Calculated properties

GGA-PBEsol predicts that the band of the Si-O stretch of OH bonded to Hf and Si (mixed with the torsion of OH bonded to Si; 2 modes per cell) at the reacting site before the step O-H* + O-Hf(OH)3* → (O)2Hf(OH)2* + H2O (earlier: HfCl4 binds at O-H and loses Cl as HCl, then H2O replaces the grafted group's Cl with OH, releasing HCl (three times)) on a-SiO$_{2}$ (4.1 OH/nm²) (1.5 nm² supercell) (remark: one small patch, and a learned potential made the glass) has an average length of the stretching bonds of 1.653 Å. rev-vdW-DF2 gives the band of the antisymmetric Ru-O stretch of O bonded to three Cu and Ru (mixed with the symmetric Cu-O stretch of O bonded to three Cu; antisymmetric Cu-O stretch of O bonded to three Cu and Ru; one mode per cell) at the reacting site after the step RuO4 → RuO3* + O* on clean Cu(111) surface (0.9 nm² supercell) (remark: the product may have lower forms) an average length of the stretching bonds of 1.889 Å. GGA-PBEsol predicts that the band of the C-H stretch of CH bonded to two C and Pt (2 modes per cell) at the reacting site after the step Pt(MeCp)Me3 → Pt(MeCp)Me2* + Me* on clean Ir(111) surface (1.0 nm² supercell) (remark: other bonds also changed, which the equation doesn't show; the product may have lower forms) has an average length of the stretching bonds of 1.094 Å. r2SCAN+rVV10 predicts that the band of the antisymmetric Si-C stretch of CH3 bonded to Si (mixed with the rock of CH3 bonded to Si; the lower in wavenumber of 2 such; one mode per cell) at the reacting site after the step SiMe3Cl → SiMe3* + Cl* on bare Si(100), with buckled dimers (p(2×2)) (1.2 nm² cell) (remark: the product may have lower forms) has an average length of the stretching bonds of 1.874 Å, an axial component of the bond's Cartesian interatomic force constant of 13.9 eV/Å² and a relative weight of the specified vibration in the band of 53 %. r2SCAN+rVV10 predicts that the band of the symmetric Ge-H stretch of GeH3 bonded to Si (2 modes per cell) at the reacting site after the step Ge2H6(g) → GeH3* + GeH3* (at the two atoms of one dimer (bare Si and bare Si)) on Si$_{0.5}$Ge$_{0.5}$(001)-(2×1) with all other surface sites capped by H (2.5 nm² supercell) (remark: the product may have lower forms) has an average length of the stretching bonds of 1.531 Å and an axial component of the bond's Cartesian interatomic force constant of 15.6 eV/Å². rev-vdW-DF2 predicts that the band of the Ge-Cl stretch of Cl bonded to Ge (2 modes per cell) at the reacting site after the step MoO2Cl* → MoO2* + Cl* (earlier: MoO2Cl2 dissociates at its bond to Cl) on clean Ge(100)-p(2×2) with buckled dimers (1.3 nm² supercell) (remark: the product may have lower forms) has an average length of the stretching bonds of 2.206 Å. GGA-PBEsol gives the band of the antisymmetric C-H stretch of CH3 bonded to C (6 modes per cell) at the reacting site after the step SiH3(NiPr2) → SiH3* + NiPr2* on clean Mo(110) surface (1.1 nm² supercell) (remark: the product may have lower forms) an average length of the stretching bonds of 1.103 Å. rev-vdW-DF2 predicts that the band of the Mo-Cl stretch of Cl bonded to Co and Mo (mixed with the symmetric Co-O stretch of O bonded to two Co and Mo; 2 modes per cell) at the reacting site after the step MoO2Cl2 → MoOCl2* + O* on bare Co(0001) (0.8 nm² cell) (remark: the product may have lower forms) has an average length of the stretching bonds of 2.348 Å. rev-vdW-DF2 predicts that the band of the symmetric C-H stretch of CH3 bonded to three Ru (one mode per cell) at the reacting site after the step AlMe2(OiPr) → AlMe(OiPr)* + Me* on clean Ru(0001) surface (1.0 nm² supercell) (remark: the product may have lower forms) has an average length of the stretching bonds of 1.128 Å. GGA-PBEsol predicts that the band of the symmetric Ga-N stretch of N bonded to three Ga and Hf (mixed with the skeletal bend at Ga bonded to four N; 2 modes per cell) at the reacting site after the step Hf(NMe2)4 → Hf(NMe2)3* + NMe2* on bare GaN(10$\bar{1}$0) surface with no adsorbates (1.0 nm² supercell) (remark: the product may have lower forms) has an average length of the stretching bonds of 2.001 Å. GGA-PBEsol predicts that the band of the symmetric N-H stretch of weakly hydrogen-bonded NH2 bonded to Hf and Si (2 modes per cell) at the reacting site after the step N-H* + N-Hf(NH2)3* → (N)2Hf(NH2)2* + NH3 (earlier: HfCl4 binds at N-H and loses Cl as HCl, then NH3 replaces the grafted group's Cl with NH2, releasing HCl (three times)) on (0001) surface of β-Si$_{3}$N$_{4}$ bearing 6.0 NH$_{2}$ and 6.0 NH per square nanometer (1.5 nm² supercell) (remark: the product may have lower forms) has an average length of the stretching bonds of 1.031 Å. r2SCAN+rVV10 predicts that the band of the S-H stretch of hydrogen-bonded SH2 bonded to Zn (the higher in wavenumber of 2 such; one mode per cell) at the reacting site before the step S-H* + MoO2Cl2 → S-MoO2Cl* + HCl on zincblende ZnS(110) surface with one H$_{2}$S adsorbed per surface Zn atom and 1/3 of the molecules dissociated to SH + H (1.2 nm² supercell) has an average length of the stretching bonds of 1.375 Å, an axial component of the bond's Cartesian interatomic force constant of 18.5 eV/Å² and a hydrogen-bonding distance r(H···S) of 2.25 Å. rev-vdW-DF2 gives the band of the O-H stretch of weakly hydrogen-bonded OH bonded to Ga and In (one mode per cell) at the reacting site after the step O-H* + Si2Cl6 → O-Si(SiCl3)Cl2* + HCl (SiCl3 = trichlorosilyl) on a-InGaZnO$_{4}$ (6.9 OH/nm²) (1.2 nm² supercell) (remark: one small patch, and a learned potential made the glass; the product may have lower forms) an average length of the stretching bonds of 0.978 Å. r2SCAN+rVV10 predicts that the band of the O-H stretch of hydrogen-bonded OH bonded to two Al (the lower in wavenumber of 2 such; one mode per cell) on amorphous Al2O3 with 7.2 OH per nm² (1.1 nm² cell) (remark: one small patch, and a learned potential made the glass) has an average length of the stretching bonds of 0.981 Å, an axial component of the bond's Cartesian interatomic force constant of 40.9 eV/Å² and a hydrogen-bonding distance r(H···O) of 1.88 Å. GGA-PBEsol gives the band of the O-H stretch of hydrogen-bonded OH bonded to two Hf (one mode per cell) at the reacting site after the step O-H* + SiMe3(NMe2) → O-SiMe3* + HNMe2 on a-HfO$_{2}$ (6.7 OH/nm²) (1.2 nm² supercell) (remark: one small patch, and a learned potential made the glass; the product may have lower forms) an average length of the stretching bonds of 1.000 Å.